- LaIrIn5 in No. 123: HISS+SOC average volume per atom 24 Å³ per atom
- ScZr2ZnCu2Al3 in Amm2: DFT-PBEsol average volume per atom 17 Å³ per atom
- ordered Mg0.5Zn0.5Zr3O in No. 225: r2SCAN+rVV10 average volume per atom 18 Å³ per atom
- Au2ScBO4 in No. 82: SevenNet-0 (machine-learned potential) average volume per atom 13 Å³ per atom
- Mg3Te2S in No. 9, 0.5 GPa: DFT-r2SCAN average volume per atom 29 Å³ per atom
- NiCuAl2 in No. 187: MACE-MPA-0 (machine-learned potential) average volume per atom 13 Å³ per atom
- ordered Ba0.6Sr0.2Ca0.2O in No. 8: DFT-HSE06 average volume per atom 19 Å³ per atom
- ordered HgSe0.25S0.75 in No. 215: DFT-PBEsol average volume per atom 26 Å³ per atom